DFT results

- InGeS3 [#162], freestanding sheet, number of layers: 2: PBEsol+D3(BJ) VBM depth below vacuum 6.16 eV
- RhPt2Ga2 [#164]: DFT (PBEsol) elastic stiffness c33 290.6 GPa, elastic stiffness c44 60.69 GPa, VRH Poisson's ratio 0.343, vL (polycrystal) 4.507 km s⁻¹, transverse sound velocity vt of the polycrystalline aggregate 2.203 km s⁻¹, elastic-constant Debye temperature TD 297.1 K